Computed values

Crystal, Symmetry, Case, experimental value, Theory, Remark, Result
gaseous nPr, -, name: propyl radical, -, PBE0-D3(BJ)//ωB97X-D3(BJ), this method's mean absolute error is over its lab check's limit; the ion is at best metastable, electron affinity (adiabatic) -0.18 eV
single Re atom on freestanding pristine monolayer NbS₂ in the 1H phase, -, -, -, rev-vdW-DF2, the same calculation in r2SCAN+rVV10 missed its lab check, "ΔE at the most stable site vs. bulk Re 1.37 eV; transition-state energy for passing through the sheet, relative to bulk Re 3.97 eV"
isolated system of one neutral arsenic atom and one neutral iodine atom, -, "state: lowest found, energy reference: free atoms", -, scalar-relativistic PBE0, not checked against measurements, V(r = 0.3 Å) 10335.5 eV; V(r = 0.35 Å) 7012.9 eV; V(r = 0.4 Å) 4924.4 eV; V(r = 0.45 Å) 3465.3 eV; V(r = 0.5 Å) 2509.3 eV; V(r = 0.6 Å) 1422.1 eV
hydrolysis of the Si–O bond in the SiO₂ cluster model Si(OSiH₃)₃-OH by H2O in aqueous solution, -, "+3 explicit H2O, pure H2O, associative", -, r2SCAN-D4/SMD//B3LYP-D4, "this method missed its lab check; in ωB97M-V/SMD it lies below a neighboring minimum, so is no barrier from that side", "ΔG of TS1 for Si-O bond formation at 25 °C with respect to the separate reactants 54.1 kJ mol⁻¹; ΔG‡(TS2, H transfer) measured from the separated reactants at 25 °C 65.9 kJ mol⁻¹; ΔG‡ for H transfer via TS3 measured from the separated reactants at 25 °C 63.4 kJ mol⁻¹; ΔG_TS4 relative to the sum of the isolated reactants (Si-O scission, T = 25 °C) 49.1 kJ mol⁻¹"
Al-Ta compound Al₃Ta, "I4/mmm, #139", "(110)-oriented surface, outer planes as cut: AlTa/Al2/AlTa/Al2 at depths of 0.0/1.4/2.7/4.1 Å, axes: 3.8 × 3.8 × 8.6 Å", "Al3Ta (phase not stated): work function = 3 eV (1500 K, approximate)", rev-vdW-DF2, not checked against measurements, vacuum work function 4.5 eV
intermediate of the gas-phase reaction Hf(CH3O)(MeCp)2(CH3) + cyclo[OSiH2OSiH2] → Hf(OSiH2OSiH2OCH3)(MeCp)2(CH3), -, "singlet, with both the old and the new bonds; second reactant: a molecular model of a siloxane ring of two Si; surface modeled: silica", -, ωB97X-D3(BJ), -, Si–O distance (bond formed in the reaction) 1.82 Å; Si-O Mayer bond order (bond formed by the reaction) 0.66
a 3-layer stack of BN in Ab Bc Ca stacking, -, "sites lettered from the bottom, anions in capitals, in an applied vertical field D/ε0, positive upward, atoms held fixed, steps are vacuum above minus below, without the applied field's own drop", -, HSE06 on r2SCAN+rVV10 geometries, not checked against measurements, potential step at an applied field of -2 V/nm -983.9 mV; potential step at an applied field of 0 V/nm 225.5 mV; potential step at an applied field of 2 V/nm 1436.3 mV
decomposition of surface-bound RhCl(PF₃)₂ to surface-bound Rh(PF₃)₂ and Cl on Rh(111) with 6.4 coadsorbed CH₃ per nm², -, 1.57 nm² surface supercell, -, harmonic transition-state theory on rev-vdW-DF2, "this method missed its lab check on clean surfaces' barriers; the saddle has no imaginary mode on a rigid slab; may be too fast, as any rise to the separated fragments isn't counted", "log10 of the forward rate constant in s⁻¹ at 200 °C 9.4; log10 of the forward rate constant in s⁻¹ at 300 °C 10.0; log10 of the forward rate constant in s⁻¹ at 400 °C 10.5; common logarithm of the reaction probability per surface collision from the gas phase at 300 °C, layer blocking not included 0.0"
"SiO₂(101) (α-cristobalite, single SiOH: 4.9 nm⁻²)", -, "C atom (in a molecule with no bond to the surface; bonded to H and 2 C; one of 2 alike) of intact adsorbed pyrrole, coverage 0.61 × 10¹⁴ cm⁻²", -, r2SCAN ΔSCF on r2SCAN+rVV10 geometries, "its lab check passed, but had no case like this", "E_B(C 1s) (adsorbate-free surface E_vac = 0, calibrated to one experimental line) 289.89 eV"
a free-standing (111) film of 5 cation layers cut from polar orthorhombic (Pca21) HfO2, -, "polar axis c, with 4 × (O replaced by NH) on each face per 45 Å² cell", -, one-shot HSE06 on r2SCAN+rVV10 orbitals and geometries, not checked against measurements; sensitive to the arrangement of H; the k-mesh can miss a band edge, electron affinity from the bulk CBM at the positive polar surface -0.68 eV; bulk-based EA of the negatively polarized surface 0.93 eV
acid hydrolysis of the Si–N bond in the silicon nitride cluster model Si(NH₂)₃-NH₂ by H₃O⁺ in aqueous solution, -, "explicit solvation by 3 further H2O, 1 mol dm⁻³ etchant, by an associative mechanism", -, PBE0-D3(BJ)/SMD//B3LYP-D4, this method missed its lab check, "ΔG(separated reactants → reactant complex) at 25 °C -36.7 kJ mol⁻¹; ΔG of TS1 for Si-O bond formation at 25 °C with respect to the separate reactants -6.1 kJ mol⁻¹; Gibbs free energy of the first intermediate (adduct) relative to the separated reactants at 25 °C -23.7 kJ mol⁻¹; ΔG(separated reactants → TS2) at 25 °C with 3 H transfers in TS2 -18.1 kJ mol⁻¹; Gibbs free energy change from the separated reactants to the second intermediate, an adduct, at 25 °C -94.0 kJ mol⁻¹; ΔG(TS3, Si–N cleavage) vs. separated reactants at 25 °C -54.1 kJ mol⁻¹"
gaseous CaMe2, -, name: dimethylcalcium, -, PBE0-D3(BJ)//ωB97X-D3(BJ), not checked against measurements, first vertical ionization energy 7.11 eV; adiabatic ionization energy 6.91 eV; vertical electron affinity EA_v 0.58 eV; electron affinity (adiabatic) 0.74 eV; first VDE of the corresponding monoanion 0.76 eV